First-principles data

- Tl₂CeSb₂S₆ in C2/m: r²SCAN+rVV10 formation enthalpy -0.80 eV per atom
- rubidium lithium gallium fluoride Rb₂LiGaF₆ in R-3m: DFT (r2SCAN) formation enthalpy -3.10 eV per atom
- magnesium mercury selenide MgHg₂Se₃ in Imm2: r²SCAN+rVV10 formation enthalpy -0.62 eV per atom
- potassium yttrium copper sulfide KY₂CuS₄ in Cmcm: DFT (r2SCAN) formation enthalpy -1.93 eV per atom
- PrLuO₃ perovskite: DFT (r2SCAN) formation enthalpy -3.71 eV per atom
- scandium titanium nitride Sc₄TiN₄ in I4/m: DFT (r2SCAN) formation enthalpy -1.88 eV per atom
- cubic perovskite CsYbF₃: DFT (r2SCAN) formation enthalpy -3.59 eV per atom
- orthorhombic perovskite NaOsO₃: DFT (r2SCAN) formation enthalpy -1.44 eV per atom
- lithium praseodymium osmium oxide LiPr₂OsO₆ in P2₁/c: DFT (r2SCAN) formation enthalpy -2.65 eV per atom
- strontium gadolinium oxide SrGd₂O₄ in Fd-3m: DFT (r2SCAN) formation enthalpy -3.48 eV per atom
- bismuth bromide (BiBr₃) in C2/m: r²SCAN+rVV10 formation enthalpy -0.81 eV per atom; vs experimental value: BiBr3 (P21/c): formation enthalpy -276 kJ/mol (298 K)
- La₂ScSbO₇ in Imma: DFT (r2SCAN) formation enthalpy -3.19 eV per atom